Computed values

## rhombohedral CaLa2Ni6Pt3 (space group R-3m)
r2SCAN meta-GGA results
states at the Fermi level per eV per atom of its element (Ca 3d): 0.16
states at the Fermi level per eV per atom of its element (La 5d): 0.27
states at the Fermi level per eV per atom of its element (La 4f): 0.033
states at the Fermi level per eV per atom of its element (Ni 3d): 0.60
states at the Fermi level per eV per atom of its element (Pt 5d): 0.27

## rhombohedral Se8SnZr4 (space group R-3m)
r2SCAN+rVV10 results
states at the Fermi level per eV per atom of its element (Zr 4d): 0.96
states at the Fermi level per eV per atom of its element (Sn 5s): 0.034
states at the Fermi level per eV per atom of its element (Sn 5p): 0.058
states at the Fermi level per eV per atom of its element (Se 4p): 0.11

## orthorhombic SbY6Zn2 (space group Immm)
r2SCAN meta-GGA results
states at the Fermi level per eV per atom of its element (Y 4d): 0.74
states at the Fermi level per eV per atom of its element (Zn 3d): 0.015
states at the Fermi level per eV per atom of its element (Sb 5s): 0.015
states at the Fermi level per eV per atom of its element (Sb 5p): 0.12

## orthorhombic Ag2Al5Zn4 (space group Pbam)
r2SCAN meta-GGA results
states at the Fermi level per eV per atom of its element (Ag 4d): 0.053
states at the Fermi level per eV per atom of its element (Zn 3d): 0.011
states at the Fermi level per eV per atom of its element (Al 3p): 0.26

## Sr2Pd4AlSn3 (space group P-4m2)
r2SCAN meta-GGA results
states at the Fermi level per eV per atom of its element (Sr 4d): 0.54
states at the Fermi level per eV per atom of its element (Pd 4d): 0.27
states at the Fermi level per eV per atom of its element (Al 3p): 0.63
states at the Fermi level per eV per atom of its element (Sn 5s): 0.052
states at the Fermi level per eV per atom of its element (Sn 5p): 0.63

## tetragonal AsLa8Si5 (space group I-4)
r2SCAN meta-GGA results
states at the Fermi level per eV per atom of its element (La 5d): 1.18
states at the Fermi level per eV per atom of its element (La 4f): 0.083
states at the Fermi level per eV per atom of its element (Si 3p): 0.12
states at the Fermi level per eV per atom of its element (As 4s): 0.010
states at the Fermi level per eV per atom of its element (As 4p): 0.071

## orthorhombic LaMgSi3 (space group Cmcm)
r2SCAN meta-GGA results
states at the Fermi level per eV per atom of its element (La 5d): 0.54
states at the Fermi level per eV per atom of its element (La 4f): 0.20
states at the Fermi level per eV per atom of its element (Si 3p): 0.32

## tetragonal AuCaSnZn2 (space group I4mm)
r2SCAN meta-GGA results
states at the Fermi level per eV per atom of its element (Ca 3d): 0.39
states at the Fermi level per eV per atom of its element (Au 5d): 0.072
states at the Fermi level per eV per atom of its element (Zn 3d): 0.011
states at the Fermi level per eV per atom of its element (Sn 5s): 0.026
states at the Fermi level per eV per atom of its element (Sn 5p): 0.67